## indium chloride InCl, thin film exposing the (001) face, thickness ≈ 9 Å, Ag substituted for the outermost In
HSE06 hybrid DFT results
computed energy band gap: 2.96 eV

## hafnium tantalum oxide HfTa₃O₈ in Pmmm, no. 47
DFT-LDA results
computed energy band gap: 0.00 eV

## SnPBr in Cm, no. 8
PBE0@PBE results
computed energy band gap: 1.54 eV

## rutile GeO2 in P42/mnm, (101) surface, 9.7 Å film
DFT (PBE) results
computed energy band gap: 1.58 eV
lab value: bulk GeO2 (rutile, P42/mnm): band gap = 4.68 eV